DFT results

Task: estimate the r2SCAN result for Ca2Ni6As5 (I4/mmm).
Answer: density of states at the Fermi level 0.61 per eV per atom

Q: What does r2SCAN give for V3CrFe2 (Cmmm)?
A: The density of states at the Fermi level is 0.70 per eV per atom.

Q: What does r2SCAN give for TiTe (P63/mmc)?
A: The density of states at the Fermi level is 0.48 per eV per atom.

Q: What does r2SCAN give for La2Ni4Ga3Sn (P-4m2)?
A: The density of states at the Fermi level is 0.69 per eV per atom.